rev-vdW-DF2//r²SCAN+rVV10 gives the removal of one surface atom as H2O(g) on hydroxylated wurtzite ZnO(0001), with 5.6 bridging OH per nm², after adsorbing 7.4 HCl per nm² (1.08 nm² cell) (remark: not checked against measurements; a rebuilt layer, which a real surface needn't reach; an upper bound; the polar slab has an unscreened field) a removal energy (at the easiest site found, with any ligands taken from the surface) of 1.05 eV.